DFT results

- Sn4SbP2 (R-3m), (10-11) surface, 10.5 Å film: TASK density of states within about 0.2 eV of the Fermi level 0.285 states/eV per atom
- WIr5Al4 (P4/mmm), (110) surface, 8.2 Å film: hybrid DFT (HSE06) (remark: doubtful) density of states within about 0.2 eV of the Fermi level 0.418 states/eV per atom
- Fe2Al(110) (I4_1/amd), 6.3 Å thin film: r²SCAN+rVV10 density of states within about 0.2 eV of the Fermi level 0.565 states/eV per atom, spin polarisation near the Fermi level -33.22 %, largest spin moment on one atom 2.966 μB
- HfCoSi(100) (P4/nmm), 11.1 Å thin film: DFT (PBEsol) density of states within about 0.2 eV of the Fermi level 0.717 states/eV per atom
- Ta5Nb6Pd(001) (Immm), 6.9 Å thin film: DFT (r2SCAN) density of states within about 0.2 eV of the Fermi level 1.397 states/eV per atom
- HfPd2Au6, (100)-oriented film, roughly 12 angstroms thick, using the ordered phase's crystallographic axes, outermost gold atoms replaced by mercury: DFT (PBEsol) density of states within about 0.2 eV of the Fermi level 0.393 states/eV per atom
- Zr2Co2Sn (Cmmm), (110) surface, 7.4 Å film: v2-sregTM density of states within about 0.2 eV of the Fermi level 0.772 states/eV per atom
- Sn4SbAs2(101) (I-42m), 10.5 Å thin film: r²SCAN+D3(BJ) density of states within about 0.2 eV of the Fermi level 0.486 states/eV per atom
- YIr2GaSi (P4/nmm): HSE12s density of states within about 0.2 eV of the Fermi level 0.461 states/eV per atom
- Nb5W4(100) (I4/mmm), 9.7 Å thin film: vdW-DF3-opt1 (remark: doubtful) density of states within about 0.2 eV of the Fermi level 1.021 states/eV per atom
- Mg8ScPt6(10-11) (R-3), 12.3 Å thin film: rVV10 density of states within about 0.2 eV of the Fermi level 0.409 states/eV per atom
- TaW2Mo(110) (P4mm), 9.0 Å thin film: DFT (PBEsol) density of states within about 0.2 eV of the Fermi level 0.696 states/eV per atom
- TaNbW2(110) (Fm-3m), 6.8 Å thin film: DFT (r2SCAN) density of states within about 0.2 eV of the Fermi level 0.923 states/eV per atom
- SrLaCo(001) (Cmcm), 9.8 Å thin film: rMS-RPBEl density of states within about 0.2 eV of the Fermi level 0.922 states/eV per atom
- SrPd2Al(010) (Pmmn), 10.3 Å thin film: DFT-LDA (remark: doubtful) density of states within about 0.2 eV of the Fermi level 0.374 states/eV per atom
- Sc2ZrAl5 (I4/mmm): r²SCAN+D3(BJ)-ATM+SOC density of states within about 0.2 eV of the Fermi level 0.489 states/eV per atom
- CaCoNi2Ga4 (R-3m): DFT (r2SCAN) density of states within about 0.2 eV of the Fermi level 0.500 states/eV per atom
- VW2CN2(11-20) (P-6m2), 4.3 Å thin film: DFT (r2SCAN) density of states within about 0.2 eV of the Fermi level 0.770 states/eV per atom
- Ru3CuAl2 (P-3m1): DFT (r2SCAN) density of states within about 0.2 eV of the Fermi level 1.027 states/eV per atom
- Ti4TaN4 (I4/m): hybrid DFT (HSE06) density of states within about 0.2 eV of the Fermi level 0.293 states/eV per atom
- Fe4PtPd2Ni3 (P4mm): DFT (r2SCAN) density of states within about 0.2 eV of the Fermi level 0.754 states/eV per atom, spin polarisation near the Fermi level -58.59 %, largest spin moment on one atom 3.200 μB
- Pd2SnSe3(0001) (P-3m1), 5.0 Å thin film: DFT (PBEsol) density of states within about 0.2 eV of the Fermi level 0.637 states/eV per atom
- Ti2Ta (P6/mmm): HSEsol density of states within about 0.2 eV of the Fermi level 0.911 states/eV per atom, mean Fermi velocity 3.733 10⁵ m/s
- Hf4CN3 (P4/mmm), (110) surface, 4.5 Å film: DFT (r2SCAN) (remark: doubtful) density of states within about 0.2 eV of the Fermi level 0.448 states/eV per atom
- Ir3Rh2 (I4/mmm), (110) surface, 7.6 Å film: DFT (PBEsol) density of states within about 0.2 eV of the Fermi level 1.600 states/eV per atom
- V3PtN(100) (C2/m), 4.4 Å thin film: HSE03 density of states within about 0.2 eV of the Fermi level 0.634 states/eV per atom
- CaCu2Al2 (P4/nmm): AM05 (remark: doubtful) density of states within about 0.2 eV of the Fermi level 0.443 states/eV per atom
- IrCu3(11-20) (R-3m), 5.2 Å thin film: hybrid DFT (HSE06) (remark: doubtful) density of states within about 0.2 eV of the Fermi level 0.413 states/eV per atom
- Hf4TiN5 (I4/m), (110) surface, 19.9 Å film: r²SCAN+D3(BJ) density of states within about 0.2 eV of the Fermi level 0.405 states/eV per atom
- LaIrRhSnP (P4/nmm), (100) surface, 4.1 Å film: r²SCAN+SOC density of states within about 0.2 eV of the Fermi level 0.579 states/eV per atom
- Y8RuCu2(110) (C2/m), 9.6 Å thin film: DFT (PBEsol) density of states within about 0.2 eV of the Fermi level 1.216 states/eV per atom
- MoGeSi(100) (P4/nmm), 5.1 Å thin film: DFT (r2SCAN) density of states within about 0.2 eV of the Fermi level 0.639 states/eV per atom